Calculated properties

Ag1 Ga1 O1 Te1 in R3m / PBEsol / density of states within about 0.2 eV of the Fermi energy 0.288 states/eV per atom
O6 Ru1 Sr2 Zr1 in C2/m, uniaxial strain ∥ [100]: +0.75% / PBE / density of states within about 0.2 eV of the Fermi energy 0.271 states/eV per atom / spin polarisation near the Fermi level -98.34 % / maximum local spin moment 1.346 Bohr magnetons / strain energy per atom 0.452 meV per atom / uniaxial stress (tension positive) 1.409 GPa